DFT results

When an ordered monolayer of the phosphonic acid C11H25O4P (R-PO(OH)2 → RPO3H* + H*, R = 11-hydroxyundecyl, H* on a surface anion) on bare (-111)-oriented monoclinic ZrO₂ surface is calculated with rev-vdW-DF2 (remark: this kind of calculation missed its lab check; at one density or more, a proton has passed between the heads, so the equation gives their average form; at one density or more, protons moved, so the layer isn't quite the equation's product), the optimal packing density in terms of energy per molecule, comparing 2.25 and 4.51 is 2.25 molecules/nm².
When the Si-F pair (Si_C–Fᵢ) in 4H-silicon carbide (4H polytype, charge 0, spin 1/2, on the hexagonal site of C, about Cs symmetry, nucleus: C with 4 Si at 1.85 to 1.91 Å, 3.19 Å from the atom with the most spin, mean of 2 alike) is calculated with r2SCAN on HSE06 geometries (remark: this charge is never the stable one), the site spin magnetisation (Voronoi-cell integration) is 0.041 electrons.
We ran optB88-vdW on rev-vdW-DF2 geometries on an ordered monolayer of the thiol C12H26S (R-SH → RS* + ½ H2, R = dodecyl) on bare CoSi2(111), ending in a Si-Co-Si trilayer (5.47 molecules per nm², 2 per cell) (remark: not checked against measurements) and found that its energy change per molecule on reaction of the gas with the uncoated surface (negative if energy is released) is -1.55 eV.
We ran DFT-PBEsol on t-phase HfO₂ (P42/nmc) with 18.8% Eu (cation-site basis) and 4.69% compensating O vacancies (O-site basis) (zero pressure, one Hf₂₆Eu₆O₆₁ SQS) (remark: not checked against measurements; the tetragonal cell is distorted, and is tetragonal only on average; nearer to cubic than to tetragonal) and found that its smallest pseudocubic lattice constant is 5.128 Å, its length of the middle pseudocubic axis is 5.134 Å and its longest cell edge in the pseudocubic setting is 5.150 Å.
We ran r2SCAN ΔSCF on an In atom (with a share of the trapped electrons; neighbours O at 2.12, 2.19, 2.25 and 2.57 Å; nearest metal In at 2.81 Å; 5.16 Å from the defect) at interstitial H (charge -1; as a hydroxyl; nearest metals Ga at 2.4 Å, In at 2.6 Å, Ga at 2.8 Å, In at 3.0 Å and In at 3.1 Å) in amorphous indium-gallium oxide (2:1 In:Ga) (remark: not checked against measurements; a learned potential made the glass; metals trap two of the electrons, and in HSE06 such forms are almost never as stable as charge +1; without the cell's charged background, about 0.2 eV higher per unit of positive charge) and found that its In 3d core-level shift (CLS) from the mean In binding energy in the pristine film is -0.51 eV.
We ran PBEsol ΔSCF on r2SCAN+rVV10 geometries on an O atom (in C13H17O4Zr; bonded to C and Zr; accepting 2 H bonds from O) of the adsorbed product of the step O-Zr(MeCp)2(OMe)* + O3 → O-Zr(MeCp)(OMe)(MeCpO3)* (earlier: Zr(MeCp)2Me(OMe) binds at O-H and loses Me as CH4) on α-cristobalite SiO2(101) with 4.9 single silanols per nm² (coverage 0.61 per nm²) (remark: its lab check passed, but had no case like this; the product may have lower forms) and found that its EB(O 1s) (adsorbate-free surface E_vac = 0, calibrated to one experimental line) is 537.89 eV and its XPS chemical shift of O 1s from the substrate component is -0.05 eV.
We ran harmonic transition-state theory on rev-vdW-DF2 on the reaction Ru(Me-amd)2(CO)2* → Ru(CH3NC(CH3)NCH2)(Me-amd)(CO)2* + H* on Ru(10-15) precovered with 5.9 CH3 per nm² (1.69 nm² cell, Me-amd: N,N'-dimethylacetamidinate) (remark: this method missed its lab check on clean surfaces' barriers; the layer rearranges into a higher form than its reference, and a lower one may exist; the search may have missed a lower arrangement of the layer; may be too fast, as any rise to the separated fragments isn't counted) and found that its log10 of the forward rate coefficient in s⁻¹ at 200 °C is 3.3, its log10 of the forward rate coefficient in s⁻¹ at 300 °C is 5.1, its log10 of the forward rate coefficient in s⁻¹ at 400 °C is 6.4 and its log10 γ (reaction probability per gas-phase collision with the surface, no blocking by the layer, 300 °C) is -4.9.
We ran HSE06 on r2SCAN+rVV10 geometries on indium and gadolinium co-doped zinc blende AlN, 4.17 at.% In and 4.17 at.% Gd on the cation sublattice (zero pressure, one Al₄₄In₂Gd₂N₄₈ SQS) (remark: not checked against measurements) and found that its energy relative to the wurtzite-type (B4) structure is 52.6 meV per formula unit.
We ran rev-vdW-DF2 on the band of the antisymmetric N-H stretch of weakly hydrogen-bonded NH2 bonded to Si (2 modes per cell) at the reacting site after the step N-H* + Mo(NtBu)2(NMe2)2 → N-Mo(NtBu)2(NMe2)* + HNMe2 on β-Si3N4(0001) with 6.0 NH2 and 6.0 NH per nm² (1.5 nm² cell) (remark: not checked against measurements; the product may have lower forms) and found that its infrared band strength per cell for out-of-plane polarisation is 19 km/mol.
When adsorbed TaCl₅ on β-Ga₂O₃(010) after fluorination to 2.9 terminal plus 8.7 bridging F per nm² (intact molecule, surface coverage 0.73 nm^-2) is calculated with r2SCAN+rVV10 (remark: the surface is metastable, as it has a lower form), the surface deformation energy is 1.13 eV, the adsorbate strain energy (distortion/interaction analysis) is 1.11 eV, the interaction energy between the deformed adsorbate and the deformed surface is -4.33 eV, the dispersion component of the adsorption energy from the nonlocal correlation functional is -0.54 eV, the zero-point energy change upon adsorption (ΔZPE) is 0.03 eV and the highest-frequency harmonic mode of the adsorbate is 420 cm⁻¹.
When the etch step (*Ge)2(*GeH)GeH + N2O(g) → (*Ge)2GeH-O-*GeH + N2(g) (N2O inserting O into the Ge-Ge dimer bond) on H-terminated Ge(100)-(2×1) (one H per dimer atom) (1.28 nm² surface cell) is calculated with transition-state theory on RPBE//r2SCAN+rVV10 (remark: r2SCAN+rVV10 missed its lab check on barriers; a lower path may exist), the decadic logarithm of the barrier-crossing frequency per vacant site in s⁻¹ from the gas at 1 Torr and 25 °C is -28.2, the decadic logarithm of the barrier-crossing frequency per vacant site in s⁻¹ from the gas at 1 Torr and 250 °C is -14.8 and the decadic logarithm of the barrier-crossing frequency per vacant site in s⁻¹ from the gas at 1 Torr and 600 °C is -7.6.
When Ge-site As (As_Ge) in rutile germanium dioxide (space group P4₂/mnm) (charge 0, spin 1/2, about D2h symmetry, nucleus: As with 6 O at 1.93 to 1.96 Å, part of the defect and with the most spin) is calculated with r2SCAN on HSE06 geometries (remark: this charge is never the stable one), the site spin magnetisation (Voronoi-cell integration) is 0.265 electrons.
When interstitial O in amorphous In-Zn oxide (In:Zn = 5:1) (at a site where it rests at charge 0 as a peroxide ion, with O bonded to In at 2.12 Å, In at 2.19 Å, and O bonded to In at 2.18 Å, In at 2.42 Å, Fermi level at the conduction band minimum, against ½O2) is calculated with DFT-HSE06 (remark: a learned potential made the glass; not checked against measurements, and a related check on crystals missed; one site in one model), the E^f (q = -2) is 0.13 eV.
We ran B3LYP-D4/C-PCM with no outer waters on the neutral complex [Cr(C₆H₄O₂)(OH)(H₂O)₃] in water (octahedral, quartet, ligand bound by 2 phenolic O; ligand, in any protonation state: catecholate) and found that its bond length from Cr to the phenolic O of the ligand is 1.927 Å, its Cr–O(hydroxo) bond length is 1.894 Å, its shortest Cr–Ow bond distance is 2.101 Å and its longest Cr–OH2 bond length is 2.132 Å.
When the H-O pair (interstitial H and interstitial O) in RuAl (space group Pm-3m) (CsCl type structure, 108-site supercell, 3.12 Å apart, sharing no host neighbours, H beside 2 Ru and 2 Al, O beside 2 Al and 3 Ru) is calculated with RPBE on rescaled r2SCAN geometries (remark: not checked against measurements), the binding energy (positive for attraction) is -0.087 eV.
We ran r2SCAN+rVV10 on AlN (wurtzite), Zn content 8.33% and Hf content 8.33% of cation sites ((0001) film, -2% biaxial strain, Al₄₀Zn₄Hf₄N₄₈ SQS cell, homogeneous polarization switching via the h-BN-like structure) (remark: not checked against measurements) and found that its ferroelectric switching barrier is 508.5 meV per formula unit, its end-point energy difference of the switching path (final minus initial) at fixed dopant arrangement is 4.5 meV per formula unit and its Ps along c (ΔP/2) is 136.5 μC cm⁻².
When one impact of a neutral 35 eV Ar atom on bare MgO(100) (incident along the normal, aimed at a point 0.1 Å from the highest atom, which is O, on a line that passes 0.09 Å from O at the top and 0.10 Å from Mg 2.1 Å below the top, slab at 0 K, at the moment of the greatest force on the projectile) is calculated with DFT-r2SCAN (remark: not checked against measurements; one trajectory, not a mean), the potential energy with respect to the substrate at rest and the projectile at infinite separation is 12.30 eV.
When the band of the bend of CH bonded to two C and Ir (the 2nd highest in wavenumber of 5 such; one mode per cell) at the reacting site after the step RuCp2 → Ru(C5H5)* + C5H5* on bare Ir(111) (1.0 nm² cell) is calculated with DFT-PBEsol (remark: such values missed their lab check in r2SCAN+rVV10; the product may have lower forms), the harmonic frequency ω is 1200 cm⁻¹.
When Br at the Σ9 (114)[1-10] symmetric tilt grain boundary in bcc Mo (one solute atom per 0.84 nm²) is calculated with RPBE (remark: only its sign in r2SCAN was checked against measurements), the Rice-Wang change in work of separation per solute atom, solute at its most stable site on either fracture surface (negative if embrittling) is -4.70 eV.
We ran DFT-HSE06 on the Ge-La pair (Ge_Al–La_Al) in alpha-alumina (space group R-3c) (charge 0, spin 1/2, about C1 symmetry, nucleus: O with 3 Al at 1.84 to 1.96 Å and 1 Ge at 1.94 Å, 1.94 Å from the atom with the most spin) (remark: this charge is never the stable one) and found that its principal component of A(¹⁷O) with the smallest absolute value is -118 MHz, its intermediate-magnitude principal value of the ¹⁷O hyperfine tensor is -118 MHz, its largest-magnitude principal value of the ¹⁷O hyperfine tensor is -188 MHz and its core-polarisation term of the isotropic ¹⁷O HFCC is 17.3 MHz.
When a C atom (in C7H5CoO2; bonded to H, 2 C and Co; one of 5 alike) of reacted CoCp(CO)2 (turned into C7H7CoNO2 (with NH2 from the slab, on Hf)) on aminated m-HfO₂(001) (3.8 μ-NH₂ nm⁻², 3.8 μ-OH nm⁻²) (adsorbed at a surface density of 0.95 × 10¹⁴ per cm²) is calculated with HSE06 ΔSCF on r2SCAN+rVV10 geometries (remark: not checked against measurements; the surface is metastable, as it has a lower form; other products may be lower; less sure, as electrons probably drifted into a level that the hole pulls down), the core-level C 1s binding-energy shift (relative to C bonded to H, 2 C and Co in gaseous CoCp(CO)2) is -1.71 eV.
We ran B3LYP-D4/C-PCM on the second transition state in the aqueous cleavage of the Si-O bond of Si(OH)F2-OSiH3 (a cluster model of SiO2) by F⁻ (4 further explicit waters, etchant at 1 mol/L, associative path; at this point: Si-O forms) and found that its Si(central)–O(leaving) bond length is 1.668 Å, its imaginary frequency magnitude is 58 cm⁻¹, its d(Si–O) of the forming bond is 2.705 Å and its ∠(incoming group···central atom–leaving group) is 175 degrees.
We ran r2SCAN+rVV10 on the ligand transfer F* + TiCl4 → Cl* + TiFCl3, which hands Cl to a top Al atom (originally bonded to 5 F) on amorphous AlF3 (1.39 nm² cell) (remark: not checked against measurements; one site of one small amorphous model) and found that its binding energy of the reactant on the surface before reaction (negative if bound) is -0.82 eV, its reaction energy ΔE = E(separated products) − E(separated reactants) is 0.11 eV, its reaction energy to the adsorbed products, referenced to the separated reactants, excluding desorption is -1.01 eV and its ΔE_des of the gaseous product is 1.13 eV.
When Ge-site Mn (Mn_Ge) in zinc-blende GeSi (ordered supercell, q = 0, 3 unpaired spins) is calculated with r2SCAN + T-matrix (remark: not checked against measurements; leaves out scattering by the defect's spin or reorientation; rough, as its electronic state depends on the k-points; the real, disordered material conducts heat much less well), the lowest resonant phonon-scattering frequency, sharp or broad, from the scattering phase shifts is 1.7 THz.